## the reaction AlI3* → AlI2* + I* on Mo(110)
optB88-vdW//rev-vdW-DF2 results
remark: the same calculation in rev-vdW-DF2 missed its lab check; the barrier may be too low, as DFT didn't follow the whole path; it probably has a faster way to split; no saddle, as the path falls straight to the products; a reactant or product has no intact minimum
energy of the proposed path's top relative to the gas-phase reactant: -4.16 eV

## SiH$_{2}$Cl$_{2}$(a) → SiHCl$_{2}$(a) + H(a) on the Ru(0001) facet
r²SCAN+rVV10//rev-vdW-DF2 results
remark: the same calculation in rev-vdW-DF2 missed its lab check; it probably has a faster way to split; no saddle, as the path falls straight to the products; a reactant or product has no intact minimum
energy of the proposed path's top relative to the gas-phase reactant: -0.65 eV